Computed values

| compound | symmetry | case | method | remark | result |
|---|---|---|---|---|---|
| monoclinic SnSi5Ge6 | P2 | neutral Si self-interstitial (Si_i), periodic cell with 24 atoms | SOGGA11 | doubtful | net spin magnetization integrated over the cell 0.001 Bohr magnetons |
| rhombohedral BiLa3O | R-3m | B substituting for O (B_O), 1/7 substitution | HSE06 | - | density of states within about 0.4 eV of the Fermi energy 0.792 states/eV per atom |
| CsK3Au2Sb2 | Pm | neutral Au-on-K antisite (site 3 of 3), 32-atom cell | B1WC | - | theoretical largest energy gap near the Fermi level 1.672 eV; theoretical electronic gap between occupied and empty levels 1.672 eV |
| 8H-silicon carbide | - | Cd substituting for Si (Cd_Si) (site 3 of 4), dopant: Cd, 3.12% | HSE06 | doubtful | net spin magnetization integrated over the cell 0.500 Bohr magnetons; largest local magnetic moment (spin contribution) 0.087 Bohr magnetons |